HfTa2N (P4/nmm, no. 129), substitutional Sn impurity at the Hf site (SnHf), 1-in-8 replacement
functional: r2SCAN
lattice constant a: 3.333 angstrom
unit cell dimension c: 10.98 angstrom
average distance from the dopant site to its 5 nearest neighbors: 2.483 angstrom
relative change in mean atomic volume: 0.923 %